Simulation summary

[DFT (LDA)] NaTl-type LiCd in Fd-3m: volume = 16.7 Å³/atom